Simulation summary

Compound; Space group; System; Functional; Remark; Lowest optical phonon at the zone centre (negative if imaginary) [cm⁻¹]
L21 AlPd2Zr; -; (001) biaxial strain, ε = +3%; MACE-MPA-0 (machine-learned potential); -; 86.47
Au2SiSe3; Cmc2_1, #36; -; rVV10; doubtful: it relaxed to a cell whose proportions differ from the given one's by over 8%; 32.33